First-principles data

## GaAs(110) (clean surface), C atom (bonded to H, 2 C and Hf; one of 5 alike) of intact adsorbed HfCp(NMe2)3, coverage 0.74 per nm²
r²SCAN ΔSCF on r²SCAN+rVV10 geometries results
remark: not checked against measurements
core-level C 1s binding-energy shift (relative to C bonded to H, 2 C and Hf in gaseous HfCp(NMe2)3): -0.02 eV
initial-state part of the C 1s shift (relative to C bonded to H, 2 C and Hf in gaseous HfCp(NMe2)3): 1.19 eV
final-state (screening) part of the C 1s shift (relative to C bonded to H, 2 C and Hf in gaseous HfCp(NMe2)3): -1.21 eV